First-principles data

zb-ZnO:Ca with Ca on 25% of cation sites, stress-free, one quasi-random Zn36Ca12O48 cell by DFT-PBEsol (remark: not checked against measurements) => unit-cell dimension a 4.688 angstrom
gas-phase reaction ZrCl3(OiPr) → ZrHCl3 + Me2CO by transition-state theory on r2SCAN-D4//PBE0-D3(BJ) (remark: not checked against measurements; the saddle lies below the separated products; a structure keeps a stray imaginary mode) => log10(k∞/s⁻¹) at 200 °C -10.4, log10(k∞/s⁻¹) at 300 °C -5.3, log10(k∞/s⁻¹) at 400 °C -1.8
the gas-phase dissociation ZnCl(OCH2CF3) → ZnCl + OCH2CF3 by PBE0-D3(BJ)//ωB97X-D3(BJ) (remark: not checked against measurements) => D_0 3.51 eV
gaseous Ru(Me-amd)3, Me-amd: N,N'-dimethylacetamidinato by PBE0-D3(BJ) => μ 0.06 D, HOMO energy level -4.66 eV, calculated energy difference between the LUMO and the HOMO 3.62 eV, vibrational zero-point energy 1033.8 kJ/mol, standard entropy S° at 298 K 736 J/(mol K), harmonic wavenumber of the strongest infrared band 1582 cm^-1